Computed values

crystal  symmetry  case  measured  functional  remark  result
GeSe2  I-42d, No. 122  (110) surface plane, 8.5 Å thick film  -  LDA  doubtful: it includes the strain energy of another functional's geometry  surface energy 0.6 J/m2
Mg4CdS5  I-4m2, No. 119  (100) surface plane, 4.0 Å thick film  -  PBEsol  -  electron affinity 3.4 eV
PdSeS  Pca21, No. 29  (010) surface plane, 11.7 Å thick film  -  rev-vdW-DF2  -  work function 4.5 eV
antifluorite K2Te  -  (111) surface plane, 14.3 Å thick film  -  rSCAN  doubtful: it includes the strain energy of another functional's geometry  surface energy 0.2 J/m2
Sb4Se3Te3  C2/m, No. 12  -  -  PBE  doubtful: it includes the strain energy of another functional's geometry  formation energy -0.2 eV/atom
HfN  Fm-3m, No. 225  Sn_Hf defect, 1 of 16 replaced  -  TPSS  -  density of states within about 0.4 eV of the Fermi level 0.294 states/eV per atom
Hf2ZrTi2N5  Imm2, No. 44  -  -  r2SCAN  -  formation energy -2.0 eV/atom
Mg2SnGeO6  R3  -  -  r2SCAN  -  volume 10 Å³/atom
beta-TaNO  P21/c  -  band gap 2.5 eV  HSEsol  -  calculated widest gap near the Fermi level 2.994 eV; calculated gap between filled and empty levels 2.994 eV
AlBN2  -  2D sheet  -  LDA  doubtful: the cell and its end members may not have kept one structure  energy of mixing from BN and AlN as such sheets 289.1 meV/atom
PtPdSi  P31m  neutral Pd vacancy, 27-atom cell, from the pure elements  -  PBE  -  formation energy 1.2 eV
Cd3SSeTe  Cm, No. 8  (010) surface plane, 4.4 Å thick film  -  SevenNet-l3i5 (machine-learned potential)  -  surface energy 0.2 J/m2